Computed values

We ran DFT (LDA) on Ga<sub>5</sub>Al<sub>3</sub>Sb<sub>7</sub>As (Pm) (remark: doubtful: it includes the strain energy of another functional's geometry) and found that its energy of mixing from Ga5Al3Sb8 and Ga5Al3As8 in the Amm2 structure is 16.59 meV/atom.

We ran M06-SX on Ga<sub>5</sub>Al<sub>3</sub>Sb<sub>2</sub>As<sub>6</sub> (Amm2) (remark: doubtful: it includes the strain energy of another functional's geometry) and found that its energy of mixing from Ga5Al3Sb8 and Ga5Al3As8 in the Amm2 structure is 17.65 meV/atom.